{"formula": "PdNb₂C", "sg": "R3̄m", "xc": "r2SCAN", "volumetric mass density [g/cm3]": 8.791, "average nearest-neighbor distance [Å]": 2.340, "cell parameter a [Å]": 3.101, "c-axis lattice parameter [Å]": 20.71, "mean Pd-site bond distance (CN = 12) [Å]": 2.980}
{"formula": "Li6NO5I", "sg": "F-43m", "xc": "r2SCAN", "volumetric mass density [g/cm3]": 3.100, "average nearest-neighbor distance [Å]": 1.771, "cell parameter a [Å]": 8.255, "mean N-site bond distance (CN = 4) [Å]": 1.388}
{"formula": "YMg5", "sg": "P6/mmm", "xc": "r2SCAN", "volumetric mass density [g/cm3]": 2.329, "average nearest-neighbor distance [Å]": 3.057, "cell parameter a [Å]": 5.950, "c-axis lattice parameter [Å]": 4.894, "mean radius of the first coordination shell around the magnesium site [Å]": 2.985}
{"formula": "AgMoHf₂", "sg": "Fm3̄m", "xc": "r2SCAN", "volumetric mass density [g/cm3]": 12.56, "average nearest-neighbor distance [Å]": 2.888, "cell parameter a [Å]": 6.669, "mean Ag-site bond distance (CN = 8) [Å]": 2.888}
{"formula": "Nb₂HfYGe₂", "sg": "P4mm", "xc": "r2SCAN", "volumetric mass density [g/cm3]": 8.418, "average nearest-neighbor distance [Å]": 2.804, "cell parameter a [Å]": 3.925, "c-axis lattice parameter [Å]": 7.664, "mean Hf-site bond distance (CN = 13) [Å]": 3.215}
{"formula": "Zn₂Zr₃Hf", "sg": "P4mm", "xc": "r2SCAN", "volumetric mass density [g/cm3]": 7.992, "average nearest-neighbor distance [Å]": 2.911, "cell parameter a [Å]": 3.272, "c-axis lattice parameter [Å]": 11.32, "mean Zn-site bond distance (CN = 12) [Å]": 3.034}
{"formula": "Cu2BrI", "sg": "P42cm", "xc": "r²SCAN+D3(BJ)", "volumetric mass density [g/cm3]": 5.189, "average nearest-neighbor distance [Å]": 2.319, "cell parameter a [Å]": 4.042, "c-axis lattice parameter [Å]": 13.08, "mean Cu-site bond distance (CN = 2) [Å]": 2.357}
{"formula": "Cs2TeO4", "sg": "I4/mmm", "xc": "HSE06", "volumetric mass density [g/cm3]": 5.778, "average nearest-neighbor distance [Å]": 2.196, "cell parameter a [Å]": 4.019, "c-axis lattice parameter [Å]": 16.28, "mean Cs-site bond distance (CN = 9) [Å]": 3.143}